Relaxed structures from a DFT study of Mo(N(CH3)2)4 adsorbed on Mo(110) precovered with 5.7 CH3 per nm²

They can include metastable forms and reference structures, such as a clean host or a free molecule. Learned potentials proposed many of the starting structures, and made any amorphous part.

A slab (C18H54Mo101N4), relaxed in rev-vdW-DF2 with the first 50 atoms held:
177
Lattice="13.6343 0 0 -4.5448 12.8545 0 0 0 30" pbc="T T F"
Mo 0 0 6
Mo 2.727 0 6
Mo 5.454 0 6
Mo 8.181 0 6
Mo 10.907 0 6
Mo -0.909 2.571 6
Mo 1.818 2.571 6
Mo 4.545 2.571 6
Mo 7.272 2.571 6
Mo 9.998 2.571 6
Mo -1.818 5.142 6
Mo 0.909 5.142 6
Mo 3.636 5.142 6
Mo 6.363 5.142 6
Mo 9.089 5.142 6
Mo -2.727 7.713 6
Mo 0 7.713 6
Mo 2.727 7.713 6
Mo 5.454 7.713 6
Mo 8.181 7.713 6
Mo -3.636 10.284 6
Mo -0.909 10.284 6
Mo 1.818 10.284 6
Mo 4.545 10.284 6
Mo 7.272 10.284 6
Mo 0.909 1.286 8.226
Mo 3.636 1.286 8.226
Mo 6.363 1.286 8.226
Mo 9.089 1.286 8.226
Mo 11.816 1.286 8.226
Mo 0 3.856 8.226
Mo 2.727 3.856 8.226
Mo 5.454 3.856 8.226
Mo 8.181 3.856 8.226
Mo 10.907 3.856 8.226
Mo -0.909 6.427 8.226
Mo 1.818 6.427 8.226
Mo 4.545 6.427 8.226
Mo 7.272 6.427 8.226
Mo 9.999 6.427 8.226
Mo -1.818 8.998 8.226
Mo 0.909 8.998 8.226
Mo 3.636 8.998 8.226
Mo 6.363 8.998 8.226
Mo 9.089 8.998 8.226
Mo -2.727 11.569 8.226
Mo 0 11.569 8.226
Mo 2.727 11.569 8.226
Mo 5.454 11.569 8.226
Mo 8.181 11.569 8.226
Mo -0.898 2.569 10.44
Mo 1.817 2.573 10.428
Mo 7.261 2.573 10.436
Mo 0.903 5.149 10.423
Mo 3.649 5.147 10.433
Mo 9.09 5.141 10.439
Mo -2.71 7.708 10.441
Mo 2.74 7.719 10.434
Mo 8.157 7.732 10.442
Mo 0.901 12.845 10.427
Mo 6.361 12.839 10.414
Mo -4.542 12.853 10.425
Mo 2.715 0.007 10.515
Mo 4.547 2.564 10.464
Mo 10.001 2.586 10.471
Mo -1.806 5.131 10.51
Mo 6.353 5.136 10.475
Mo -0.024 7.713 10.489
Mo 5.415 7.742 10.469
Mo -3.612 10.284 10.482
Mo -0.924 10.29 10.455
Mo 1.842 10.258 10.457
Mo 4.58 10.252 10.478
Mo 7.241 10.299 10.46
Mo 3.665 12.83 10.453
Mo 6.425 1.323 12.547
Mo 9.133 1.277 12.53
Mo 11.818 1.38 12.538
Mo 2.695 3.752 12.48
Mo 1.773 6.372 12.544
Mo 9.931 6.394 12.536
Mo 7.207 6.456 12.517
Mo 9.084 8.959 12.535
Mo 2.805 11.562 12.526
Mo 8.202 11.672 12.534
Mo 4.46 6.362 12.617
Mo 0.912 9.044 12.56
Mo 0.084 11.608 12.555
Mo 3.702 1.204 12.74
Mo 1.05 1.262 12.697
Mo -0.14 3.893 12.709
Mo 5.491 3.891 12.729
Mo 8.176 3.86 12.683
Mo 10.844 3.887 12.72
Mo -0.876 6.462 12.737
Mo -2.775 11.517 12.725
Mo 3.63 8.931 12.845
Mo -1.815 8.978 12.787
Mo 6.344 9.037 12.845
Mo 5.522 11.586 12.829
C 2.363 2.347 14.392
C 6.72 2.749 14.425
C 12.11 2.802 14.428
C 9.644 4.948 14.444
C 0.581 5.548 14.398
C -4.153 12.476 14.36
H 1.668 5.859 14.545
H 8.396 12.161 14.501
C 4.448 0.046 14.619
H 0.287 0.722 14.591
H 6.797 1.623 14.553
H 11.992 1.683 14.585
H 2.422 3.464 14.55
C 4.751 4.98 14.59
H 4.19 5.961 14.643
H 9.601 6.079 14.57
H 9.039 8.494 14.611
H 0.646 4.467 14.69
C -1.706 7.526 14.675
C -2.02 10.312 14.655
H 0.261 11.833 14.655
H 3.324 1.975 14.812
H 8.621 4.673 14.795
H -1.798 6.424 14.798
H 7.348 6.635 14.802
H -1.962 11.413 14.762
H -0.529 3.005 14.879
H 7.678 3.07 14.884
N 6.956 8.737 14.93
H 0.991 9.508 14.919
H -2.677 7.889 15.037
Mo 5.071 9.858 15.025
H 8.491 10.203 14.978
H 2.019 10.975 14.966
H 3.221 12.57 14.954
H 5.255 0.59 15.134
H 1.608 2.043 15.138
H 5.938 3.039 15.143
H 11.383 3.219 15.141
H 4.048 4.303 15.102
N 3.078 9.141 15.061
H -1.054 9.996 15.074
N 5.245 11.934 15.066
H 5.625 5.107 15.249
H 0.06 6.015 15.245
C 8.319 9.15 15.212
H 3.578 0.033 15.3
H 8.95 1.001 15.308
H 10.313 4.646 15.268
H -2.82 9.976 15.334
H -3.663 12.081 15.264
C 6.794 7.379 15.442
H -0.922 7.866 15.372
C 1.916 9.962 15.373
H 5.745 7.087 15.46
C 4.142 12.791 15.51
H 11.304 0.417 15.738
H 2.022 7.408 15.672
H 3.792 7.266 15.803
H 7.194 11.542 15.848
C 2.948 7.95 15.921
C 6.375 12.261 15.958
H 8.643 8.951 16.255
H 7.215 7.259 16.459
H 1.713 10.029 16.461
H 3.952 12.694 16.596
H 2.901 8.247 16.983
H 6.046 12.237 17.011
N 5.216 9.727 17.09
H 7.189 9.021 17.411
H 3.309 10.621 17.366
C 4.174 10.279 17.942
C 6.325 9.392 17.961
H 6.659 10.277 18.546
H 4.55 11.148 18.525
H 6.035 8.621 18.706
H 3.823 9.539 18.693

A slab (C18H54Mo101N4), relaxed in rev-vdW-DF2 with the first 50 atoms held:
177
Lattice="13.6343 0 0 -4.5448 12.8545 0 0 0 30" pbc="T T F"
Mo 0 0 6
Mo 2.727 0 6
Mo 5.454 0 6
Mo 8.181 0 6
Mo 10.907 0 6
Mo -0.909 2.571 6
Mo 1.818 2.571 6
Mo 4.545 2.571 6
Mo 7.272 2.571 6
Mo 9.998 2.571 6
Mo -1.818 5.142 6
Mo 0.909 5.142 6
Mo 3.636 5.142 6
Mo 6.363 5.142 6
Mo 9.089 5.142 6
Mo -2.727 7.713 6
Mo 0 7.713 6
Mo 2.727 7.713 6
Mo 5.454 7.713 6
Mo 8.181 7.713 6
Mo -3.636 10.284 6
Mo -0.909 10.284 6
Mo 1.818 10.284 6
Mo 4.545 10.284 6
Mo 7.272 10.284 6
Mo 0.909 1.286 8.226
Mo 3.636 1.286 8.226
Mo 6.363 1.286 8.226
Mo 9.089 1.286 8.226
Mo 11.816 1.286 8.226
Mo 0 3.856 8.226
Mo 2.727 3.856 8.226
Mo 5.454 3.856 8.226
Mo 8.181 3.856 8.226
Mo 10.907 3.856 8.226
Mo -0.909 6.427 8.226
Mo 1.818 6.427 8.226
Mo 4.545 6.427 8.226
Mo 7.272 6.427 8.226
Mo 9.999 6.427 8.226
Mo -1.818 8.998 8.226
Mo 0.909 8.998 8.226
Mo 3.636 8.998 8.226
Mo 6.363 8.998 8.226
Mo 9.089 8.998 8.226
Mo -2.727 11.569 8.226
Mo 0 11.569 8.226
Mo 2.727 11.569 8.226
Mo 5.454 11.569 8.226
Mo 8.181 11.569 8.226
Mo 7.294 2.55 10.419
Mo 0.918 5.128 10.425
Mo 3.63 5.146 10.429
Mo 6.345 5.131 10.431
Mo 9.084 5.137 10.425
Mo -2.725 7.731 10.427
Mo 8.192 7.706 10.426
Mo 7.26 10.271 10.431
Mo 2.67 0.037 10.471
Mo 5.43 0 10.452
Mo 8.177 0.015 10.466
Mo 10.925 0 10.454
Mo 13.631 0.004 10.5
Mo -0.862 2.545 10.493
Mo 1.815 2.561 10.461
Mo 4.566 2.552 10.465
Mo 10.04 2.553 10.476
Mo 11.813 5.13 10.468
Mo 0.002 7.708 10.452
Mo 2.722 7.722 10.493
Mo 5.44 7.722 10.45
Mo -3.633 10.307 10.455
Mo -0.922 10.298 10.466
Mo 1.818 10.296 10.47
Mo 4.528 10.296 10.457
Mo 2.784 3.947 12.54
Mo 8.199 3.95 12.547
Mo -0.083 11.568 12.516
Mo 9.08 1.245 12.583
Mo 3.71 1.303 12.613
Mo 10.941 3.801 12.603
Mo -0.013 3.884 12.613
Mo 5.545 3.88 12.553
Mo -0.913 6.396 12.558
Mo 1.775 6.471 12.61
Mo 7.309 6.48 12.553
Mo -1.903 8.951 12.59
Mo 6.415 8.993 12.582
Mo 9.04 8.972 12.553
Mo 2.666 11.531 12.648
Mo 5.428 11.488 12.582
Mo 8.171 11.615 12.636
Mo 4.563 6.444 12.672
Mo 10.069 6.372 12.652
Mo 0.913 8.929 12.714
Mo 3.699 8.922 12.712
Mo 6.405 1.311 12.777
Mo 11.784 1.211 12.891
Mo 0.993 1.335 12.873
Mo -2.843 11.566 12.895
C 4.268 4.642 14.31
C 9.602 4.643 14.327
C 7.617 8.08 14.332
C 1.002 10.819 14.327
C -2.022 7.309 14.353
C 3.977 10.903 14.426
H 3.318 4.066 14.546
H 3.954 1.087 14.639
C 5.072 1.256 14.612
C 7.846 1.48 14.592
H 8.976 1.565 14.627
H -0.629 3.393 14.551
H 7.496 6.982 14.617
C 1.284 7.611 14.641
C 4.522 7.836 14.625
H 8.677 8.302 14.609
H 5.09 10.872 14.586
H 0.046 11.336 14.601
H 5.098 3.995 14.709
H 1.068 4.104 14.73
H 8.64 4.156 14.659
H 1.665 6.546 14.741
H 5.252 6.993 14.695
H -1.722 8.359 14.663
H 10.412 4.064 14.824
H -1.261 6.645 14.831
H 0.905 9.823 14.805
H 9.569 5.614 14.859
H 10.676 7.115 14.909
H 3.648 9.955 14.891
H 1.768 11.348 14.913
Mo -0.034 0.106 14.953
N 0.927 2.009 15.011
H 4.212 5.473 15.024
N 11.602 1 15.114
H 7.514 2.407 15.087
C 0.346 3.337 15.112
H 5.109 8.649 15.073
H 7.012 8.614 15.087
N -3.05 11.386 15.096
H 3.609 11.688 15.106
H 5.447 0.385 15.172
H 0.337 7.605 15.196
H 2.008 8.186 15.236
H 10.196 9.302 15.209
H 7.617 0.646 15.275
H 5.222 2.139 15.252
H 3.705 7.607 15.324
H 8.752 10.321 15.305
H 6.684 11.767 15.275
H 2.929 2.589 15.4
H 5.257 12.799 15.541
C 9.812 10.25 15.616
H 11.703 3.058 15.72
H -1.211 12.293 15.651
C 6.338 12.72 15.715
C 2.114 2.038 15.883
C 11.267 2.109 16.026
C -1.906 11.526 16.003
H 2.461 1.032 16.12
H 10.172 2.242 16.077
H 0.1 3.65 16.147
H -1.352 10.57 16.076
H 9.872 10.198 16.712
H 1.894 2.554 16.829
H 6.506 12.7 16.802
H 11.614 1.878 17.047
H -2.253 11.8 17.018
N 13.516 0.103 17.1
H 8.065 11.031 17.284
H 0.159 2.163 17.53
C 8.512 11.827 17.892
C 0.134 1.189 18.027
H 9.324 11.368 18.502
H 1.093 1.065 18.58
H 7.734 12.144 18.62
H 12.975 1.247 18.803

A slab (C18H54Mo101N4), relaxed in rev-vdW-DF2 with the first 50 atoms held:
177
Lattice="13.6343 0 0 -4.5448 12.8545 0 0 0 30" pbc="T T F"
Mo 0 0 6
Mo 2.727 0 6
Mo 5.454 0 6
Mo 8.181 0 6
Mo 10.907 0 6
Mo -0.909 2.571 6
Mo 1.818 2.571 6
Mo 4.545 2.571 6
Mo 7.272 2.571 6
Mo 9.998 2.571 6
Mo -1.818 5.142 6
Mo 0.909 5.142 6
Mo 3.636 5.142 6
Mo 6.363 5.142 6
Mo 9.089 5.142 6
Mo -2.727 7.713 6
Mo 0 7.713 6
Mo 2.727 7.713 6
Mo 5.454 7.713 6
Mo 8.181 7.713 6
Mo -3.636 10.284 6
Mo -0.909 10.284 6
Mo 1.818 10.284 6
Mo 4.545 10.284 6
Mo 7.272 10.284 6
Mo 0.909 1.286 8.226
Mo 3.636 1.286 8.226
Mo 6.363 1.286 8.226
Mo 9.089 1.286 8.226
Mo 11.816 1.286 8.226
Mo 0 3.856 8.226
Mo 2.727 3.856 8.226
Mo 5.454 3.856 8.226
Mo 8.181 3.856 8.226
Mo 10.907 3.856 8.226
Mo -0.909 6.427 8.226
Mo 1.818 6.427 8.226
Mo 4.545 6.427 8.226
Mo 7.272 6.427 8.226
Mo 9.999 6.427 8.226
Mo -1.818 8.998 8.226
Mo 0.909 8.998 8.226
Mo 3.636 8.998 8.226
Mo 6.363 8.998 8.226
Mo 9.089 8.998 8.226
Mo -2.727 11.569 8.226
Mo 0 11.569 8.226
Mo 2.727 11.569 8.226
Mo 5.454 11.569 8.226
Mo 8.181 11.569 8.226
Mo 5.434 0.013 10.444
Mo 8.166 0.003 10.442
Mo -0.904 2.578 10.414
Mo 4.548 2.564 10.442
Mo 0.916 5.144 10.447
Mo 9.113 5.13 10.441
Mo -0.027 7.71 10.438
Mo 2.724 7.714 10.44
Mo 4.546 10.272 10.422
Mo 6.367 12.851 10.425
Mo 2.734 0.005 10.454
Mo 13.605 0.017 10.463
Mo 10.027 2.547 10.482
Mo 1.801 2.595 10.48
Mo 7.255 2.575 10.453
Mo -1.775 5.115 10.487
Mo 3.665 5.14 10.489
Mo 6.354 5.143 10.47
Mo -2.719 7.728 10.468
Mo 5.413 7.711 10.453
Mo 8.184 7.714 10.452
Mo -3.616 10.289 10.456
Mo -0.911 10.298 10.461
Mo 1.806 10.293 10.465
Mo 7.279 10.262 10.453
Mo 7.272 6.425 12.511
Mo 1.811 6.537 12.526
Mo 5.397 11.514 12.508
Mo 3.569 1.208 12.594
Mo 0.837 1.29 12.627
Mo 6.419 1.327 12.593
Mo 9.078 1.335 12.569
Mo 2.796 3.786 12.592
Mo 8.272 3.881 12.579
Mo -0.888 6.449 12.624
Mo 9.976 6.356 12.557
Mo 6.407 8.975 12.608
Mo 0.869 9.099 12.575
Mo -2.79 11.526 12.57
Mo 2.708 11.599 12.571
Mo 8.124 11.553 12.555
Mo 11.056 3.768 12.673
Mo 4.525 6.429 12.734
Mo -1.891 8.922 12.716
Mo 3.686 9.01 12.67
Mo 9.016 8.979 12.72
Mo 11.813 1.276 12.833
Mo 5.45 3.849 12.782
Mo 0.027 11.585 12.759
Mo 0.051 3.873 12.895
C 8.471 5.616 14.273
C 3.972 10.828 14.349
C 3.113 7.312 14.378
H 7.081 11.491 14.423
H 2.67 4.83 14.546
H 2.018 7.004 14.51
C -2.954 10.112 14.456
C 6.05 2.456 14.606
H 2.56 2.987 14.601
H 9.454 6.013 14.65
C -1.555 7.565 14.583
C 7.647 8.889 14.634
C 0.634 10.228 14.64
H -3.141 11.227 14.601
H 4.983 11.256 14.593
C -0.613 12.797 14.593
H 3.516 0.997 14.654
H 6.353 1.36 14.675
H 8.416 4.559 14.66
C 5.33 5.21 14.659
H 5.422 6.326 14.738
H -1.218 6.487 14.658
H 3.037 8.395 14.656
H 6.526 8.731 14.727
H 1.02 9.172 14.724
H 3.249 11.553 14.806
H 10.296 3.864 14.925
H 7.716 6.166 14.865
H 9.792 9.665 14.934
N 11.6 0.71 14.955
Mo -0.614 2.355 15.049
N 0.767 4.038 15.037
H 3.941 9.929 14.99
C 2.211 3.946 15.066
H 6.28 4.878 15.087
H -2.527 7.541 15.104
H -2.12 9.885 15.134
H -1.374 12.222 15.14
H 9.809 1.817 15.22
H 5.129 2.506 15.21
H 6.859 2.956 15.159
H 8.065 8.027 15.176
H -0.834 8.104 15.217
H 7.836 9.781 15.248
H 1.392 10.823 15.166
C 7.532 12.211 15.186
H 8.63 12.168 15.153
H 0.298 12.843 15.211
H 3.595 6.86 15.259
H -0.276 10.234 15.256
H 9.612 0.061 15.398
H 4.539 4.908 15.362
C 10.291 0.903 15.598
H 0.943 6.069 15.691
C 10.607 4.085 15.965
C 0.44 5.13 15.972
H -0.634 5.311 16.009
H 2.41 1.789 16.08
H 2.64 3.965 16.088
H 10.755 5.182 16.059
H 7.187 11.782 16.146
N 11.797 3.36 16.29
N 0.383 1.348 16.497
H 9.757 3.815 16.631
H 10.388 0.997 16.699
C 1.781 1.418 16.886
H 0.786 4.86 16.989
H 2.16 0.415 17.164
H 12.247 0.619 17.43
C 13.335 0.576 17.532
H 9.114 12.37 17.533
C 12.062 3.504 17.717
H 1.919 2.071 17.775
H -0.59 3.107 17.99
H -1.606 4.571 18.017
H 11.285 2.982 18.312
H -0.042 0.981 18.53

A slab (C18H54Mo101N4), relaxed in rev-vdW-DF2 with the first 50 atoms held:
177
Lattice="13.6343 0 0 -4.5448 12.8545 0 0 0 30" pbc="T T F"
Mo 0 0 6
Mo 2.727 0 6
Mo 5.454 0 6
Mo 8.181 0 6
Mo 10.907 0 6
Mo -0.909 2.571 6
Mo 1.818 2.571 6
Mo 4.545 2.571 6
Mo 7.272 2.571 6
Mo 9.998 2.571 6
Mo -1.818 5.142 6
Mo 0.909 5.142 6
Mo 3.636 5.142 6
Mo 6.363 5.142 6
Mo 9.089 5.142 6
Mo -2.727 7.713 6
Mo 0 7.713 6
Mo 2.727 7.713 6
Mo 5.454 7.713 6
Mo 8.181 7.713 6
Mo -3.636 10.284 6
Mo -0.909 10.284 6
Mo 1.818 10.284 6
Mo 4.545 10.284 6
Mo 7.272 10.284 6
Mo 0.909 1.286 8.226
Mo 3.636 1.286 8.226
Mo 6.363 1.286 8.226
Mo 9.089 1.286 8.226
Mo 11.816 1.286 8.226
Mo 0 3.856 8.226
Mo 2.727 3.856 8.226
Mo 5.454 3.856 8.226
Mo 8.181 3.856 8.226
Mo 10.907 3.856 8.226
Mo -0.909 6.427 8.226
Mo 1.818 6.427 8.226
Mo 4.545 6.427 8.226
Mo 7.272 6.427 8.226
Mo 9.999 6.427 8.226
Mo -1.818 8.998 8.226
Mo 0.909 8.998 8.226
Mo 3.636 8.998 8.226
Mo 6.363 8.998 8.226
Mo 9.089 8.998 8.226
Mo -2.727 11.569 8.226
Mo 0 11.569 8.226
Mo 2.727 11.569 8.226
Mo 5.454 11.569 8.226
Mo 8.181 11.569 8.226
Mo -0.898 2.57 10.44
Mo 1.817 2.573 10.428
Mo 7.261 2.573 10.436
Mo 0.904 5.149 10.423
Mo 3.649 5.147 10.433
Mo 9.089 5.141 10.439
Mo -2.71 7.708 10.442
Mo 2.74 7.719 10.434
Mo 8.157 7.732 10.442
Mo 0.901 12.845 10.427
Mo 6.362 12.84 10.414
Mo -4.542 12.853 10.424
Mo 2.716 0.007 10.515
Mo 4.547 2.564 10.464
Mo 10.001 2.587 10.471
Mo -1.806 5.132 10.51
Mo 6.353 5.136 10.475
Mo -0.024 7.713 10.489
Mo 5.415 7.742 10.469
Mo -3.612 10.284 10.482
Mo -0.924 10.29 10.454
Mo 1.842 10.259 10.457
Mo 4.58 10.252 10.477
Mo 7.241 10.299 10.46
Mo 3.665 12.83 10.453
Mo 6.425 1.323 12.547
Mo 9.133 1.278 12.53
Mo 11.818 1.381 12.538
Mo 2.695 3.752 12.48
Mo 1.773 6.372 12.544
Mo 9.93 6.394 12.537
Mo 7.206 6.457 12.517
Mo 9.084 8.959 12.536
Mo 2.806 11.563 12.526
Mo 8.202 11.671 12.534
Mo 4.459 6.363 12.617
Mo 0.912 9.044 12.559
Mo 0.084 11.608 12.555
Mo 3.703 1.204 12.74
Mo 1.05 1.262 12.696
Mo -0.139 3.894 12.709
Mo 5.491 3.891 12.729
Mo 8.175 3.86 12.683
Mo 10.844 3.887 12.72
Mo -0.876 6.462 12.737
Mo -2.775 11.517 12.726
Mo 3.63 8.933 12.843
Mo -1.815 8.978 12.787
Mo 6.342 9.037 12.846
Mo 5.524 11.588 12.829
C 2.363 2.347 14.392
C 6.718 2.748 14.425
C 12.111 2.804 14.428
C 9.642 4.947 14.444
C 0.582 5.549 14.399
C -4.151 12.476 14.359
H 1.669 5.863 14.547
H 8.398 12.159 14.5
C 4.448 0.045 14.619
H 0.287 0.722 14.589
H 6.796 1.622 14.554
H 11.992 1.685 14.584
H 2.423 3.464 14.55
C 4.751 4.98 14.59
H 4.193 5.963 14.643
H 9.599 6.079 14.57
H 9.034 8.489 14.615
H 0.649 4.469 14.691
C -1.706 7.525 14.675
C -2.022 10.311 14.656
H 0.259 11.832 14.655
H 3.324 1.976 14.813
H 8.618 4.673 14.793
H -1.8 6.423 14.799
H 7.333 6.629 14.8
H -1.961 11.412 14.764
H -0.527 3.006 14.877
H 7.675 3.071 14.887
N 6.951 8.734 14.932
H 0.997 9.541 14.922
H -2.677 7.889 15.036
Mo 5.072 9.866 15.025
H 8.486 10.199 14.973
H 2.039 10.996 14.966
H 3.237 12.592 14.959
H 5.255 0.588 15.134
H 1.608 2.042 15.137
H 5.934 3.037 15.142
H 11.385 3.221 15.142
H 4.047 4.306 15.102
N 3.079 9.151 15.058
H -1.057 9.992 15.074
N 5.255 11.941 15.067
H 5.625 5.106 15.249
H 0.06 6.016 15.245
C 8.314 9.147 15.213
H 3.577 0.033 15.3
H 8.979 1.018 15.288
H 10.31 4.645 15.268
H -2.823 9.976 15.333
H -3.662 12.082 15.264
C 6.789 7.377 15.444
H -0.922 7.865 15.373
C 1.927 9.985 15.374
H 5.738 7.089 15.473
C 4.163 12.813 15.506
H 11.327 0.412 15.737
H 2.005 7.432 15.675
H 3.774 7.267 15.795
H 7.202 11.533 15.848
C 2.94 7.962 15.919
C 6.389 12.259 15.957
H 8.637 8.954 16.258
H 7.22 7.254 16.457
H 1.73 10.054 16.463
H 3.979 12.733 16.595
H 2.903 8.259 16.981
H 6.061 12.239 17.011
N 5.215 9.736 17.091
H 7.175 8.999 17.419
H 3.325 10.668 17.358
C 4.179 10.305 17.938
C 6.314 9.38 17.966
H 4.569 11.163 18.528
H 6.656 10.256 18.559
H 6.008 8.608 18.705
H 3.806 9.569 18.683

A slab (C18H54Mo101N4, net moment 1.7 μB), relaxed in rev-vdW-DF2 with the first 50 atoms held:
177
Lattice="13.6343 0 0 -4.5448 12.8545 0 0 0 30" pbc="T T F"
Mo 0 0 6
Mo 2.727 0 6
Mo 5.454 0 6
Mo 8.181 0 6
Mo 10.907 0 6
Mo -0.909 2.571 6
Mo 1.818 2.571 6
Mo 4.545 2.571 6
Mo 7.272 2.571 6
Mo 9.998 2.571 6
Mo -1.818 5.142 6
Mo 0.909 5.142 6
Mo 3.636 5.142 6
Mo 6.363 5.142 6
Mo 9.089 5.142 6
Mo -2.727 7.713 6
Mo 0 7.713 6
Mo 2.727 7.713 6
Mo 5.454 7.713 6
Mo 8.181 7.713 6
Mo -3.636 10.284 6
Mo -0.909 10.284 6
Mo 1.818 10.284 6
Mo 4.545 10.284 6
Mo 7.272 10.284 6
Mo 0.909 1.286 8.226
Mo 3.636 1.286 8.226
Mo 6.363 1.286 8.226
Mo 9.089 1.286 8.226
Mo 11.816 1.286 8.226
Mo 0 3.856 8.226
Mo 2.727 3.856 8.226
Mo 5.454 3.856 8.226
Mo 8.181 3.856 8.226
Mo 10.907 3.856 8.226
Mo -0.909 6.427 8.226
Mo 1.818 6.427 8.226
Mo 4.545 6.427 8.226
Mo 7.272 6.427 8.226
Mo 9.999 6.427 8.226
Mo -1.818 8.998 8.226
Mo 0.909 8.998 8.226
Mo 3.636 8.998 8.226
Mo 6.363 8.998 8.226
Mo 9.089 8.998 8.226
Mo -2.727 11.569 8.226
Mo 0 11.569 8.226
Mo 2.727 11.569 8.226
Mo 5.454 11.569 8.226
Mo 8.181 11.569 8.226
Mo -1.819 5.166 10.45
Mo 8.18 7.686 10.447
Mo 2.725 0.006 10.453
Mo 5.454 0 10.462
Mo 10.906 0.026 10.451
Mo 7.272 2.546 10.451
Mo -0.909 2.571 10.462
Mo 1.821 2.565 10.455
Mo 4.544 2.596 10.45
Mo 9.994 2.576 10.455
Mo 0.911 5.117 10.451
Mo 3.633 5.148 10.455
Mo 6.362 5.141 10.462
Mo 9.093 5.135 10.454
Mo 0.001 7.713 10.462
Mo 2.731 7.707 10.455
Mo 5.453 7.738 10.452
Mo 10.904 7.718 10.454
Mo -3.63 10.278 10.453
Mo -0.91 10.308 10.452
Mo 1.819 10.258 10.452
Mo 4.541 10.29 10.455
Mo 7.271 10.283 10.462
Mo 3.64 12.848 10.455
Mo 9.091 12.829 10.453
Mo 3.649 1.223 12.599
Mo 0.892 1.346 12.606
Mo 6.365 1.312 12.607
Mo 11.813 1.262 12.611
Mo 5.45 3.83 12.608
Mo 10.922 3.796 12.603
Mo 0.003 3.883 12.609
Mo 8.165 3.918 12.602
Mo -0.909 6.399 12.605
Mo 4.561 6.366 12.605
Mo 1.805 6.489 12.603
Mo 7.274 6.453 12.608
Mo -1.799 8.934 12.603
Mo 0.912 9.024 12.61
Mo 6.361 8.972 12.608
Mo 9.079 9.053 12.591
Mo -0.002 11.543 12.607
Mo 5.469 11.509 12.604
Mo 2.712 11.631 12.604
Mo 8.179 11.597 12.604
Mo 9.089 1.285 12.679
Mo 2.725 3.856 12.678
Mo 9.999 6.425 12.676
Mo 3.636 8.999 12.679
Mo -2.732 11.567 12.68
C 7.401 0.358 14.42
C 10.767 2.218 14.419
C 1.051 2.944 14.416
C 4.42 4.785 14.421
C 8.3 5.491 14.422
C -1.961 7.336 14.409
C 1.955 8.07 14.419
C 5.315 9.932 14.419
C 9.258 10.623 14.385
C -1.037 12.508 14.41
H 3.629 0.744 14.706
H 0.933 1.851 14.703
H 10.896 3.308 14.712
H 8.168 4.401 14.711
H 4.554 5.874 14.714
H 1.821 6.982 14.714
H -1.854 8.425 14.711
H 9.142 9.527 14.664
H 5.451 11.02 14.715
H 2.723 12.123 14.714
H 8.341 0.659 14.924
H 9.825 1.915 14.919
H 1.993 3.249 14.917
H 3.482 4.484 14.928
H 9.235 5.794 14.934
H 7.471 6.023 14.947
H -1.134 6.805 14.939
H 10.735 7.01 14.902
H 2.895 8.371 14.924
H 1.134 8.61 14.948
H 6.139 9.391 14.943
H 4.377 9.628 14.926
H 8.391 11.127 14.876
H -0.211 11.977 14.94
H -1.979 12.194 14.906
H 6.58 0.896 14.95
H 11.587 1.684 14.953
H 0.229 3.469 14.958
H 5.243 4.247 14.95
H -3.478 10.942 14.952
H 13.328 0.281 15.937
H 7.648 8.38 16.218
H -0.729 9.666 16.33
H 9.369 8.077 16.562
H 2.005 0.842 16.898
H 7.74 12.048 16.893
C 8.379 8.174 17.026
H -1.284 11.215 17.007
C 8.514 12.826 16.969
H -1.68 7.544 17.279
C -1.076 10.167 17.256
H 12.614 0.855 17.472
H 8.101 7.199 17.475
N -3.966 12.339 17.704
N -2.262 9.517 17.788
C 1.598 0.507 17.874
H 6.311 9.689 17.883
N 8.383 9.226 18.029
H -0.236 10.14 17.982
C -2.003 8.135 18.158
H 1.182 1.401 18.381
Mo 9.808 10.515 18.45
H 2.431 0.128 18.483
H 10.729 7.666 18.575
C 7.073 9.402 18.637
H -1.194 8.066 18.916
H 6.727 8.468 19.121
H 7.104 10.19 19.407
H 8.841 12.623 20.349
N -3.592 10.889 20.367
H -2.369 9.213 20.747
C 9.276 11.912 21.064
C -2.954 9.967 21.291
H 8.452 11.473 21.663
H -3.711 12.477 21.763
H 9.938 9.438 21.923
H -2.268 10.507 21.971
